DFT results

rev-vdW-DF2 gives V3MoSe6Te2 (space group Pm) a density of 6.332 g/cm³, a mean distance to the nearest neighbour of 2.527 Å, a lattice constant a of 5.855 Å, a lattice constant b of 3.376 Å, a lattice constant c of 12.97 Å and a β of the conventional cell of 90.35 °.